Simulation summary

Compound & Space group & Functional & Remark & Harmonic average of the effective mass of holes over crystal directions [m₀] \\
\hline
ScInN$_2$ & C2/m, No. 12 & LDA & doubtful & 0.670 \\